First-principles data

Formula  Case  Method  Remark  Result
amorphous Al2O3 with 7.2 F per nm²  reaction [C6H6N]H* + Hf(NMe2)4 → [C6H6N]Hf(NMe2)3* + HNMe2 (Hf(NMe2)4 = tetrakis(dimethylamido)hafnium) at a full inhibitor layer of aniline (bound by aniline → aniline*; 0.9 per nm²), 1.11 nm² cell  r2SCAN+rVV10  not checked against measurements; an unconfirmed saddle; one patch of a glass that a learned potential made; the slab has a lower form  TS energy relative to separated reactants -1.02 eV; surface reaction barrier starting from the adsorbed state 0.59 eV
amorphous Si3N4 with surface densities of 4.3 NH2 and 4.3 NH per nm²  tetrakis(dimethylamido)hafnium adsorbed on a full inhibitor layer of octylphosphonic acid (bound by OctPO3H2 + NH2* → PC8H18O3* + NH3; 4.3 per nm²), in-plane cell area 1.16 nm², pressure of the gas 10 Pa  transition-state theory on ωB97M-V//r2SCAN+rVV10  not checked against measurements; one patch of a glass that a learned potential made; the slab has a lower form; with estimated vibrations  log10 θ_mol,eq (fractional, non-reactive) at 250 °C -9.1